Simulation summary

Compound & Space group & Functional & Shortest Ce–Te bond length [Å] & Shortest Ac–Te bond length [Å] & Shortest K–Te bond length [Å] \\
\hline
K2CeAcTe4 & P2/m & r2SCAN+rVV10 & 3.23 & 3.32 & 3.49 \\